Computed values

Sn<sub>3</sub>(PO<sub>4</sub>)<sub>2</sub> (P2<sub>1</sub>/c)
functional: r2SCAN
electron mass (at 4° from [10−1]): 0.92 m_e
electron mass (along b): 1.1 m_e
electron mass (at 19° from [101]): 1.3 m_e

PbAlIO<sub>6</sub> (P312)
functional: r2SCAN
bulk modulus: 112 GPa

Sc2FeSn2 (C2/m)
functional: r2SCAN
field gradient Vzz (Fe): 2.77 ×10²¹ V/m²
field gradient's asymmetry (Fe): 0.08

V3W2Cr (Cmmm)
functional: r2SCAN
mean Bader basin volume (V): 10.6 Å³
mean Bader basin volume (W): 19.1 Å³
mean Bader basin volume (Cr): 13.6 Å³

AgNb3O8 (P21/c)
functional: r2SCAN shifted to the HSE06 gap
onset of direct absorption at 1 per μm: 3.33 eV
calculated onset above band gap: 0.10 eV
onset of direct absorption at 10 per μm: 3.47 eV
direct absorption at 589 nm: 0.00 per μm
efficiency of an ideal solar cell 0.5 μm thick by direct absorption: 2.0 %

SrAlSi<sub>5</sub>O<sub>2</sub>N<sub>7</sub> (P1)
functional: r2SCAN
hole mass (at 14° from [01−1]): 1.5 m_e
hole mass (at 11° from [1−1−1]): 1.7 m_e
hole mass (at 14° from a): 5.5 m_e

RbAuBr<sub>4</sub> (P2<sub>1</sub>/c)
functional: r2SCAN + spin-orbit coupling
valence spin splitting: 0.00 meV
valence spin splitting coefficient α: 0.00 eV Å
conduction spin splitting: 0.00 meV
conduction spin splitting coefficient α: 0.00 eV Å

Au<sub>3</sub>AsS<sub>3</sub> (R3c)
functional: r2SCAN
bulk over shear modulus: 3.11
longitudinal sound speed: 2.48 km/s
transverse sound speed: 1.18 km/s
mean sound speed: 1.32 km/s
Debye temperature: 140 K
minimum lattice thermal conductivity: 0.34 W/(m K)

LaZnSn<sub>2</sub> (P4/nmm)
functional: r2SCAN
permittivity at 633 nm (ε1): 3.5
permittivity at 633 nm (ε2): 21

YZrPd<sub>6</sub> (P4/mmm)
functional: r2SCAN
width of hyperbolic range: 0.00 eV
mean interband ε2 from 800 to 2500 nm: 3.9

Cu<sub>3</sub>(TeO<sub>3</sub>)<sub>2</sub>F<sub>2</sub> (C2/m)
functional: HSE06
calculated least direct gap: 3.21 eV
calculated band gap with spin-orbit coupling: 3.12 eV

BaSr<sub>2</sub>GeO (P4/mmm)
functional: r2SCAN+rVV10
mean Bader charge (Ba): 1.18 e
mean Bader charge (Sr): 1.34 e
mean Bader charge (Ge): -2.33 e
mean Bader charge (O): -1.53 e

MgTiRh (P4/nmm)
functional: r2SCAN
quadrupole coupling size (Ti): 12.3 MHz
highest NQR line (Ti): 2.64 MHz
field gradient Vzz (Rh): -4.98 ×10²¹ V/m²
field gradient's asymmetry (Rh): 0.00

MnCuAu2 (Pmmn)
functional: r2SCAN + spin-orbit coupling
magnetic anisotropy constant: 1.04 MJ/m³
magnetic anisotropy energy: 0.40 meV per magnetic atom
magnetic anisotropy field: 3.2 T
magnetic hardness parameter: 1.38
bound on the energy product: 136 kJ/m³
spin magnetisation: 0.83 T

Pd<sub>5</sub>InBi<sub>2</sub> (I4/mmm)
functional: r2SCAN
remark: metallic, and in good metals electrons carry most of the heat
bulk over shear modulus: 5.85
longitudinal sound speed: 3.28 km/s
transverse sound speed: 1.22 km/s
mean sound speed: 1.39 km/s
Debye temperature: 156 K
minimum lattice thermal conductivity: 0.45 W/(m K)

BaIn<sub>3</sub>Ge (I4mm)
functional: r2SCAN
colour CIELAB (L*): 83
colour CIELAB (a*): -1
colour CIELAB (b*): 0.00
colour CIELAB (C*): 2

V<sub>2</sub>Pt<sub>3</sub>Zn (P4/mmm)
functional: r2SCAN
sizes of spin moments (with spin-orbit coupling, V): 1.42 μB

BaCuIO6 (P312)
functional: r2SCAN
sizes of spin moments (with spin-orbit coupling, Cu): 1.00 μB
sizes of spin moments (with spin-orbit coupling, O): 0.14 μB

CaHf<sub>2</sub>P<sub>3</sub> (P-3m1)
functional: r2SCAN
resistivity times mean free path along worst axis: 70.7 ×10⁻¹⁶ Ω m²

Cs<sub>4</sub>Ag<sub>3</sub>NpBr<sub>12</sub> (Im-3m), 237Np Mössbauer resonance
functional: r2SCAN
isomer shift against NpAl2 (Np): 0.00 mm/s
quadrupole coupling (Np): 0.00 mm/s

Sr<sub>3</sub>Mn<sub>2</sub>HfO<sub>9</sub> (P-3m1)
functional: r2SCAN+U
formation energy: -2.9 eV/atom

Sr2CaLaSe4 (P2/m)
functional: r2SCAN+rVV10
formation energy: -2.3 eV/atom

NaLi<sub>2</sub>GdBi<sub>2</sub> (P-3m1)
functional: r2SCAN shifted to the HSE06 gap
refractive index at 589 nm (across c): 3.72
refractive index at 589 nm (along c): 3.68

Sc<sub>4</sub>BiSbSe<sub>2</sub> (P2/m)
functional: r2SCAN
elastic constant (C46): 17.5 GPa